{"formula": "the reaction Co(CO)4* → Co(CO)3* + CO* on Al/Co-terminated CoAl(110) precovered with 4.4 CO per nm²", "case": "0.91 nm² cell", "xc": "harmonic transition-state theory on optB88-vdW//rev-vdW-DF2", "remark": "the same calculation in rev-vdW-DF2 missed its lab check on clean surfaces' barriers; an adsorbed state may be short-lived; it may split as it lands; no saddle, as the path falls straight to the products; may be too fast, as any rise to the separated fragments isn't counted", "log10 of the forward rate constant in s⁻¹ at 200 °C": 11.5, "log10 of the forward rate constant in s⁻¹ at 300 °C": 11.8, "log10 of the forward rate constant in s⁻¹ at 400 °C": 12.0}
{"formula": "hydroxylated (101) face of α-cristobalite SiO₂ with 4.9 OH nm⁻² present as single silanols", "case": "band of the bend of CH bonded to two C (mixed with the motion of the slab's own bonds; the 8th highest in wavenumber of 8 such; one mode per cell) at the reacting site after the step O-H* + SiPh(OMe)3 → O-SiPh(OMe)2* + MeOH, 1.6 nm² cell", "xc": "PBEsol", "remark": "not checked against measurements; another conformer than in r2SCAN+rVV10; the product may have lower forms; less sure, as it couples to atoms that were held; rough, from few k-points", "total in-plane IR intensity per cell (both components added) [km/mol]": 140}